First-principles data

* am-InGaZnO4, O atom (bonded to 3 Ga at 1.87 to 2.05 Å), non-defective cell, melt-quench realization 3: LAK on r2SCAN geometries (remark: such values missed their lab check; a learned potential made the glass) ¹⁷O QCC (C_Q) 4.46 MHz